| Compound | Space group | Case | Functional | Remark | Result | observed |
|---|---|---|---|---|---|---|
| Hf₄ZrS₁₀ | - | ultrathin sheet | DFT-PBEsol | - | VBM depth below vacuum 6.3 eV | - |
| WMoO₆ | Pmn2₁, #31 | ultrathin sheet, thickness of 2 layers | rev-vdW-DF2 | - | average nearest-neighbour interatomic distance 1.788 Å; out-of-plane distance between the outermost atoms 13.61 Å; mean interlayer distance 7.226 Å | - |
| Zn₄SiGe₃N₈ | P1, #1 | - | DFT (LDA) | - | direction-averaged hole mass mh (harmonic mean) 0.658 m_e; mixing enthalpy with respect to Pna21 ZnGeN₂ and Pna21 ZnSiN₂ 3.455 meV atom⁻¹ | - |
| Ba2LaTaO6 | R-3 | neutral Ta interstitial, 30-atom cell | RPBE | - | total magnetic moment per cell 1 Bohr magnetons; maximum local spin moment 0.488 Bohr magnetons | - |
| GeSiO₄ | Cmmm, #65 | - | DFT-PBE | - | theoretical largest Eg near the Fermi energy 2.696 eV; theoretical energy gap between occupied and unoccupied states 2.696 eV | - |
| tetragonal CrB(110) slab | I4₁/amd, #141 | thickness t = 4.1 Å | MACE-MPA-0 (machine-learned potential) | - | surface formation energy 3.1 J m-2 | - |
| LiFeP(100) slab | P4/nmm, #129 | thickness t = 9.1 Å | DFT-PBE | doubtful: it includes the strain energy of another functional's geometry | surface formation energy 1.6 J m-2 | - |
| MoReS₄ | Pmma, #51 | ultrathin sheet, layer count 1 | PBE+D3(BJ) | - | cleavage energy Ecl 0.6 J m-2 | - |
| MgSb₂O₆ | P4₂/mnm, #136 | - | DFT (r2SCAN) | - | ρ_calc 5.987 g/cm3; average nearest-neighbour interatomic distance 1.991 Å; lattice parameter a 4.668 Å; cell length c 9.264 Å; mean nearest-neighbour (NN) distance of antimony for a coordination number of 6 1.989 Å | density 5.99 g/cm³ (byströmite, calculated from X-ray cell), a = 4.63, c = 9.21 Å (trirutile) |
| CdAs2O6 | P-31m | (11-20) surface, 9.8 Å film | DFT-PBEsol | - | VBM depth below vacuum 7.7 eV | - |
| LuNi₂B₂C(100) slab | I4/mmm, #139 | thickness t = 5.1 Å | DFT-PBEsol | - | work function 4.3 eV | - |
| PtCu₃Sn₄ | P2/m, #10 | Zn_Cu (site 3 of 3), 16.7% Zn substitution | r2SCAN+SOC | - | electronic density of states near the Fermi level (within about 0.4 eV) 0.368 states/eV per atom | - |